With PBE, we obtain for marcasite-type RuTe2 [Pnnm] (+3.6% uniaxial strain along [100]) a uniaxial stress (+ tensile, − compressive) of 4.339 GPa.
Calculations on HfMoO5 [Pm, no. 6] (uniaxial [100] strain of -4.5%, laterally clamped) with PBE yield a uniaxial stress (+ tensile, − compressive) of -10.24 GPa.
With PBE, we obtain for ordered Al3Si0.5Ge0.5 [P-6m2, no. 187] (uniaxially strained by -1.5% along [1-100]) a uniaxial stress (+ tensile, − compressive) of -1.164 GPa.
Calculations on BaIn2 [P4/nmm, no. 129] (uniaxially strained by -4.5% along [110]) with RPBE yield a uniaxial stress (+ tensile, − compressive) of -2.065 GPa.
With PBEsol, we obtain for SrCo2P2 [I4/mmm, no. 139] (uniaxially strained by -0.8% along [001]) (remark: doubtful) a uniaxial stress (+ tensile, − compressive) of -0.612 GPa.
Calculations on ordered Cd0.5Zn0.5SnO3 [R3, no. 146] (uniaxial [11-20] strain of -1.5%, laterally clamped) with r2SCAN yield a uniaxial stress (+ tensile, − compressive) of -4.496 GPa.
Calculations on AuCuSnBi [P2/m] (+1.6% uniaxial strain along [010], other dimensions held) with PBE (remark: doubtful) yield a uniaxial stress (+ tensile, − compressive) of 1.483 GPa.
With PBEsol, we obtain for Pd3AuCu4 [Pmm2, no. 25] (uniaxially strained by -3% along [001]) (remark: doubtful) a uniaxial stress (+ tensile, − compressive) of -6.102 GPa.
Calculations on CoNiSi4 [R-3m] (+3% uniaxial strain along [0001]) with PBEsol (remark: doubtful) yield a uniaxial stress (+ tensile, − compressive) of 6.995 GPa.
With PBEsol, we obtain for Cu2InAlO4 [R-3m] (+1% uniaxial strain along [0001]) (remark: doubtful) a uniaxial stress (+ tensile, − compressive) of 3.597 GPa.
Calculations on ordered CsSn0.5Ge0.5I3 [P4/m, no. 83] (uniaxially strained by -1% along [001]) with PBE yield a uniaxial stress (+ tensile, − compressive) of -0.312 GPa.
With PBEsol, we obtain for Fe2Si3 [P-4c2, no. 116] (uniaxial [100] strain of +1.5%, laterally clamped) a uniaxial stress (+ tensile, − compressive) of 4.404 GPa.
Calculations on ordered Hf0.5Zr0.5Ni3 [P-6m2, no. 187] (uniaxially strained by +2% along [11-20]) with PBE (remark: doubtful) yield a uniaxial stress (+ tensile, − compressive) of 3.931 GPa.
Calculations on SrC2-II [C2/c, no. 15] (uniaxial [001] strain of -3%, laterally clamped) with optB88-vdW yield a uniaxial stress (+ tensile, − compressive) of -2.159 GPa.
With r2SCAN, we obtain for YGa2 [P6/mmm, no. 191] (uniaxially strained by -1.5% along [0001]) (remark: doubtful: two programs disagree under PBEsol) a uniaxial stress (+ tensile, − compressive) of -1.840 GPa.
With PBEsol, we obtain for ordered Hf0.5Zr0.25Ti0.25O2 [Pm, no. 6] (uniaxial [001] strain of -3.6%, laterally clamped) a uniaxial stress (+ tensile, − compressive) of -8.994 GPa.